When Ti(CH3)* on γ-TiAl(110) with Al termination is calculated with optB88-vdW//rev-vdW-DF2 (remark: the same calculation in rev-vdW-DF2 missed its lab check), the formation energy, ΔE_form, using solid Ti, CH4 gas and H2 gas as references is 0.44 eV.
When a free-standing 1.25 nm diameter [110] nanowire of NbP (I41md) (36 atoms per repeat, as Nb18P18, 300 K, current along the wire, by projection on atomic spheres) is calculated with r2SCAN meta-GGA (remark: partly reconstructed from the ideal cut; magnetic here, unlike the bulk, perhaps spuriously; functionals differ widely on its moments; its moments gain little, and may vanish with more k-points; the k-mesh may miscount a channel), the ballistic conductance fraction at undercoordinated sites is 65.0 %.